Simulation summary

With DFT-HSE06, we obtain for a (100)-oriented surface of Sr3Al2Sn2 intermetallic [#71] (film 6.7 angstroms in thickness) (remark: doubtful: it includes the strain energy of another functional's geometry) a surface energy of 0.89 J/m2. Calculations on Y4P3Sb [#65] with BLYP yield a density of states within about 0.4 eV of the Fermi level of 0.130 states/eV per atom. With DFT-r2SCAN, we obtain for a (100)-oriented surface of ytterbium iron germanide YbFe4Ge2 [#136] (film 10.6 angstroms in thickness) (remark: doubtful: it includes the strain energy of another functional's geometry) a surface energy of 1.57 J/m2. Calculations on the neutral point defect Y_i in CaYSeS [#160] (28-atom supercell) with DFT-HSE06 yield a density of states within about 0.4 eV of the Fermi level of 0.272 states/eV per atom. With MACE-MPA-0 (machine-learned potential), we obtain for Ta2MoMn intermetallic [#123] a formation energy of -0.21 eV/atom. With DFT-r2SCAN, we obtain for Fe substituting for Co in FrCoF3 [P63/mmc] (1 in 6) a lattice constant a of 6.429 Å, a lattice constant c of 5.174 Å, a mean distance from the doped site to its 6 nearest neighbours of 2.001 Å and a change in volume per atom of -1.415 %. With DFT-r2SCAN, we obtain for Ni2GeSi [#26] a formation energy of -0.36 eV/atom. With DFT-PBEsol, we obtain for Mg3Y3Pt2Cu [P31m] a density of states within about 0.4 eV of the Fermi level of 0.718 states/eV per atom.